ωB97M-V//ωB97X-D3(BJ) run on gaseous SeF5, name: selenium pentafluoride finished: ΔE_relax (cation, neutral geometry → cation geometry) = -1.51 eV, energy change of the anion on relaxation from the neutral geometry = -1.10 eV
ωB97M-V//ωB97X-D3(BJ) run on gaseous AsEt, name: ethylarsenic finished: ΔE_relax (cation, neutral geometry → cation geometry) = -0.12 eV, energy change of the anion on relaxation from the neutral geometry = -0.03 eV
ωB97M-V//ωB97X-D3(BJ) run on gaseous W(OMe)4, name: tetramethoxotungsten finished: ΔE_relax (cation, neutral geometry → cation geometry) = -0.72 eV
ωB97M-V//ωB97X-D3(BJ) run on gaseous AlBr2, name: aluminium dibromide finished: ΔE_relax (cation, neutral geometry → cation geometry) = -0.97 eV, energy change of the anion on relaxation from the neutral geometry = -0.55 eV
ωB97M-V//ωB97X-D3(BJ) run on gaseous SiH2(OEt)2, name: diethoxysilane finished: ΔE_relax (cation, neutral geometry → cation geometry) = -0.62 eV
ωB97M-V//ωB97X-D3(BJ) run on gaseous SH(OiPr), name: hydrido(isopropoxo)sulfur (remark: the ion is at best metastable) finished: ΔE_relax (cation, neutral geometry → cation geometry) = -0.82 eV
ωB97M-V//ωB97X-D3(BJ) run on gaseous ZrCl4(C2H4), name: tetrachloro(ethylene)zirconium (remark: DFT may falsely share the charge between the ion's pieces) finished: energy change on geometry relaxation after vertical ionization of the neutral (cation breaks into loosely associated fragments) = -1.04 eV
ωB97M-V//ωB97X-D3(BJ) run on gaseous MoMe(CO)2, name: dicarbonyl(methyl)molybdenum finished: ΔE_relax (cation, neutral geometry → cation geometry) = -0.40 eV